crystal; space group; case; functional; remark; average DOS within approximately ±0.2 eV of the Fermi level [states/eV per atom]
Mg2Ru2Sn; -; (100) film, about 10 Å thick (on the ordered crystal's own axes), with Zn for the outermost Mg; HISS; doubtful: the cells may be in different spin or electronic states, so their differences needn't come from the stated change; 0.240
trigonal BaSr; P-3m1, #164; (10-10) slab, t_film = 3.7 Å; GGA-PBEsol; doubtful; 2.605
LaPb; I41/amd; (001) surface, 22.1 Å film; GGA-PBEsol; -; 0.643
orthorhombic La3InGe; Fmmm, #69; (110) slab, t_film = 5.8 Å; GGA-PBEsol; -; 1.152
trigonal Ni2CuAl2; P3m1, #156; (11-20) slab, t_film = 5.9 Å; vdW-DF2; -; 0.558
FeB-type TiSi; Pnma; (110) surface, 6.3 Å film; vdW-DF-cx; -; 0.784
trigonal Pt7Pd2; P-31m, #162; -; HSE; -; 1.383
tetragonal Sc2TiNbGe2; P-4m2, #115; (001) slab, t_film = 14.6 Å; HSE; -; 0.420